Computed values

r²SCAN gives an O atom (bonded to 3 In and 1 Zn; 3.28 Å from the defect) at interstitial H (charge +1; as a hydroxyl; nearest metals Zn at 2.5 Å, In at 2.6 Å, In at 2.6 Å, In at 2.7 Å and Ga at 2.9 Å) in low-density amorphous InGaZnO4 (5.53 g/cm³) (remark: such values missed their lab check; a learned potential made the glass) a quadrupole coupling C_Q of ¹⁷O of 3.66 MHz and a field-gradient asymmetry η of 0.30. RPBE//r²SCAN+rVV10 predicts that the etch step (*O)SiF3 + SF4(g) → *OSF3 + SiF4(g) (SF4 breaking the last Si-O back bond; once the site has reacted with 2 HF) on hydroxylated α-cristobalite SiO2(101) (4.9 OH/nm², single silanols) (periodic slab with a lateral area of 1.63 nm²) (remark: not checked against measurements; a better way to the gas may need less) has a desorption energy of the gaseous product of -0.25 eV. LDA on r²SCAN+rVV10 geometries gives the 180-degree domain wall lying in (100) in ferroelectric Pca21 HfO2 (with the tetragonal pattern reversed and the polar layers in register, strained across the polar axis by 0% along a and +1.5% along b) (remark: not checked against measurements) a wall energy of 293.7 mJ/m² and a barrier for the whole wall to move one step (with oxygen crossing the cation plane) of 22.4 mJ/m². RPBE gives a single Cu adatom on the Ru(0001) surface whose outermost layer is one-quarter Pd (remark: not checked against measurements; the added element's arrangement is assumed) a hopping diffusion barrier in the easiest direction of 0.284 eV. DD-r²SCAN gives substitutional Zn (Zn_Si) in diamond cubic silicon (space group Fd-3m, #227) (M_tot = 2 μ_B at q = 0, M_tot = 1 μ_B at q = -1) (remark: the spin is unsure; from an extrapolated curve; such values missed their lab check) a relaxation energy (charge 0, from the geometry of charge -1) of 0.08 eV and a Huang Rhys factor (charge 0, from the geometry of charge -1) of 4.2.